Calculated properties

| Formula | Symmetry | Functional | Result |
|---|---|---|---|
| Ba2AlSiP | P21/m | r2SCAN+rVV10 | b-axis hole effective mass 0.13 mₑ; hole effective mass at 5 degrees from the crystallographic c direction 0.77 mₑ; hole eff. mass (5° from bc-plane normal) 7.9 mₑ |
| RbSiS3 | P-1, triclinic | r2SCAN+rVV10 | m*_h (9° off [110]) 0.71 mₑ; hole effective mass at 9° from the c* axis 2.5 mₑ; m*_h (7° off [1−10]) 3.9 mₑ |
| HfLiSbS4 | Imma, orthorhombic | r2SCAN | effective mass of holes in the c direction 0.25 mₑ; m*_h,a 0.47 mₑ; b-axis hole effective mass 0.64 mₑ |
| Y2As4O9 | P-1 | r2SCAN | hole effective mass at 12° from the c* axis 0.91 mₑ; hole effective mass at 15° from the b axis 3.7 mₑ; hole eff. mass (24° from bc-plane normal) 6.7 mₑ |
| CsNH2 | P1 | r2SCAN | m*_h (4° off [1−1−1]) 0.93 mₑ; m*_h (7° off [11−1]) 6.7 mₑ; m*_h (10° off [101]) 14 mₑ |
| GaSrF5 | C2/c, monoclinic | r2SCAN | hole effective mass at 8 degrees from the crystallographic a direction 9.1 mₑ; b-axis hole effective mass 17 mₑ; hole effective mass at 8° from the c* axis 44 mₑ |
| C13H12Br2N2OZn | P-1, triclinic | r2SCAN+rVV10 | m*_h (24° off [1−11]) 2.2 mₑ; m*_h (10° off [011]) 7.7 mₑ; m*_h (23° off [11−1]) 14 mₑ |
| HgAg2GeS4 | Pc, monoclinic | r2SCAN | hole effective mass at 4° from the c* axis 0.97 mₑ; b-axis hole effective mass 1.2 mₑ; hole effective mass at 4 degrees from the crystallographic a direction 1.6 mₑ |
| CrBaCsCl6 | P312, trigonal | r2SCAN+U+rVV10 | ab-plane hole mass 24 mₑ; effective mass of holes in the c direction 6.8 mₑ |
| CsAg2Cl3 | Immm | r2SCAN+rVV10 | b-axis hole effective mass 0.42 mₑ; m*_h,a 3.3 mₑ |
| Tutton salt Tl2Ni(SO4)2·6H2O | - | r2SCAN+U | hole effective mass at 7 degrees from the crystallographic a direction 5.5 mₑ; b-axis hole effective mass 8.8 mₑ; hole effective mass at 7° from the c* axis 14 mₑ |
| SrV13O18 | P1 | r2SCAN+U | hole effective mass at 23 degrees from the crystallographic c direction 6.2 mₑ; hole effective mass at 2° from the b axis 32 mₑ |
| C15H14N4O | P2_1, monoclinic | r2SCAN+rVV10 | m_h* along [101] 1.4 mₑ; b-axis hole effective mass 4.0 mₑ; m*_h (3° off [10−1]) 13 mₑ |
| C32H40N2O4 | P1, triclinic | r2SCAN+rVV10 | effective mass of holes in the c direction 19 mₑ; hole effective mass at 4 degrees from the crystallographic a direction 24 mₑ |
| CeYBr5 | P21/m | r2SCAN+rVV10 | hole effective mass at 7 degrees from the crystallographic a direction 3.8 mₑ; b-axis hole effective mass 4.2 mₑ; hole effective mass at 7° from the c* axis 15 mₑ |
| Sm5Ir2O12 | C2/m | r2SCAN | b-axis hole effective mass 2.8 mₑ; hole effective mass at 14 degrees from the crystallographic c direction 6.5 mₑ; hole eff. mass (14° from bc-plane normal) 9.8 mₑ |
| orthorhombic cordierite Al4Mg2Si5O18 | - | r2SCAN | effective mass of holes in the c direction 1.5 mₑ; b-axis hole effective mass 11 mₑ; m*_h,a 18 mₑ |
| MgCrV(PO4)2(OH)2 | P-1 | r2SCAN+U | m*_h (13° off [111]) 5.5 mₑ; hole effective mass at 7° from the b axis 6.3 mₑ |
| BiCaCsCl6 | P312, trigonal | r2SCAN+rVV10 | ab-plane hole mass 12 mₑ; effective mass of holes in the c direction 35 mₑ |
| Al2MgO4 | R3m, rhombohedral | r2SCAN | ab-plane hole mass 4.6 mₑ |
| C8H14N2O9Sr | C2/c, monoclinic | r2SCAN+rVV10 | m*_h (31° off [101]) 2.5 mₑ; b-axis hole effective mass 3.5 mₑ; m*_h (22° off [10−1]) 6.7 mₑ |
| Bi2RaLi4 | R-3m, rhombohedral | r2SCAN+rVV10 | ab-plane hole mass 0.36 mₑ; effective mass of holes in the c direction 1.2 mₑ |
| MnSrF4 | I4/mcm, tetragonal | r2SCAN+U | ab-plane hole mass 23 mₑ; effective mass of holes in the c direction 4.6 mₑ |
| Sn2GaKF8 | P-1, triclinic | r2SCAN | hole effective mass at 6 degrees from the crystallographic c direction 1.0 mₑ; hole effective mass at 12° from the normal to the ac plane 2.6 mₑ; hole eff. mass (11° from bc-plane normal) 5.7 mₑ |
| MnDyCsCl6 | P312, trigonal | r2SCAN+U+rVV10 | ab-plane hole mass 10 mₑ; effective mass of holes in the c direction 17 mₑ |
| AlMgON | Pca2_1, orthorhombic | r2SCAN | effective mass of holes in the c direction 0.70 mₑ; m*_h,a 3.0 mₑ |
| GaI2 | R3c, rhombohedral | r2SCAN+rVV10 | ab-plane hole mass 6.7 mₑ; effective mass of holes in the c direction 1.4 mₑ |
| K2NaH2IO6·4H2O | P-1, triclinic | r2SCAN+rVV10 | m*_h (14° off [011]) 15 mₑ; m*_h (26° off [1−11]) 26 mₑ |
| KCmSiS4 | P2_1, monoclinic | r2SCAN+rVV10 | b-axis hole effective mass 0.73 mₑ; m*_h (16° off [10−1]) 4.4 mₑ; m_h* along [101] 14 mₑ |
| Li4Mn3V(PO4)4 | Pm | r2SCAN+U | b-axis hole effective mass 4.5 mₑ |
| Ce2US6 | Immm | r2SCAN | b-axis hole effective mass 12 mₑ; effective mass of holes in the c direction 17 mₑ; m*_h,a 17 mₑ |
| InCuSiTe4 | I-4, tetragonal | r2SCAN+rVV10 | ab-plane hole mass 0.52 mₑ; effective mass of holes in the c direction 0.59 mₑ |